DFT-r2SCAN predicts that YMgAgGa [F-43m, #216] has a cell volume per atom of 20.6 A^3/atom. r²SCAN+rVV10 predicts that Rb2OSeCl4 [Cmcm, #63] has a cell volume per atom of 27.9 A^3/atom.